Calculated properties

At the r²SCAN shifted to the HSE06 gap level, Hf(O2)(SO4) [Pnma] shows a n (E ∥ a, λ = 589 nm) of 1.70, a real part of the refractive index for E ∥ b at 589 nm of 1.70 and a refractive index nc at 589 nm of 1.69. At the r²SCAN+rVV10 level, Ag2GaSbSe4 [I-4, tetragonal] shows an energy above the ground-state hull of 125 meV/atom, a cohesive energy (E_coh) of 3.12 eV atom⁻¹, a D_calc of 5.47 g/cc and a formation energy per atom including spin-orbit coupling of -0.244 eV atom⁻¹. At the r2SCAN meta-GGA level, CaAuInAl [Cmc21] shows an interband part of Im ε(ω) at a photon energy of 0.5 eV of 34, an interband part of Im ε(ω) at a photon energy of 0.75 eV of 30, an interband part of Im ε(ω) at a photon energy of 1 eV of 23, an interband part of Im ε(ω) at a photon energy of 1.25 eV of 20, an interband part of Im ε(ω) at a photon energy of 1.5 eV of 21 and an interband part of Im ε(ω) at a photon energy of 2 eV of 22. According to r²SCAN shifted to the HSE06 gap, Sr2O(CN2) [R-3m, rhombohedral] has a static index of refraction (electronic only) of 1.81, an electronic dielectric constant of 3.29, a refractive index n (λ = 589 nm) of 1.85, a static electronic birefringence of 0.328, a birefringence at 589 nm of 0.356 and a Vd of 33. At the r2SCAN meta-GGA level, Ba5Y2Al2ZrO13 [P63/mmc] shows a mean Bader charge on barium atoms of 1.57 e, a mean Bader charge on yttrium atoms of 2.21 e, a mean Bader charge on aluminum atoms of 2.55 e, a mean Bader charge on zirconium atoms of 2.61 e and a mean Bader charge on oxygen atoms of -1.54 e. At the r2SCAN meta-GGA level, CuAu II shows a CIE L* of 84, a CIELAB a* of 1, a CIELAB b* (+ yellow, − blue) of 11 and a CIE 1976 a,b chroma of 11. At the r2SCAN meta-GGA level, NaLiNH [Pnma] shows an EFG Vzz (H) of 3.91 ×10²¹ V/m², an EFG asymmetry parameter η at the H site of 0.01, a H quadrupolar coupling magnitude of 0.270 MHz and a highest zero-field quadrupole resonance frequency of the H nuclei of 0.203 MHz. At the r²SCAN+U+rVV10 level, calcium manganese chloride (Ca5MnCl12) [C2/m, monoclinic] shows an EFG Vzz (Mn) of 1.42 ×10²¹ V/m², an EFG asymmetry parameter η at the Mn site of 0.00, a Mn quadrupolar coupling magnitude of 11.3 MHz and a highest zero-field quadrupole resonance frequency of the Mn nuclei of 3.40 MHz. At the r2SCAN meta-GGA level, Sc4Pd2InGa intermetallic [R-3m, rhombohedral] shows a bare conduction-electron plasma energy Ep of 4.85 eV, a smallest principal Drude plasma energy ħω_p of 4.79 eV, an energy of the lowest plasmon mode of 12.97 eV, a solar absorptivity of the opaque material of 49 %, a luminous transmittance of a 10 nm thick film of 42 % and a width of the energy range where the principal components of Re ε differ in sign of 0.00 eV. At the r²SCAN+rVV10 level, potassium sodium protactinium iodide (KNaPaI6) [P-31c, trigonal] shows a μ_0M_s of 0.029 T. At the r2SCAN meta-GGA level, Mg5NiPd2In2 [P4/mbm] shows an EFG Vzz (Pd) of -5.88 ×10²¹ V/m², an EFG asymmetry parameter η at the Pd site of 0.51, a Pd quadrupolar coupling magnitude of 93.8 MHz, a highest zero-field quadrupole resonance frequency of the Pd nuclei of 26.9 MHz, an EFG Vzz (In) of 5.19 ×10²¹ V/m² and an EFG asymmetry parameter η at the In site of 0.43. At the r2SCAN meta-GGA level, Nb5Al3 intermetallic [I4/mcm, tetragonal] shows an interband part of Im ε(ω) at a photon energy of 0.5 eV of 82, an interband part of Im ε(ω) at a photon energy of 0.75 eV of 48, an interband part of Im ε(ω) at a photon energy of 1 eV of 39, an interband part of Im ε(ω) at a photon energy of 1.25 eV of 34, an interband part of Im ε(ω) at a photon energy of 1.5 eV of 30 and an interband part of Im ε(ω) at a photon energy of 2 eV of 24.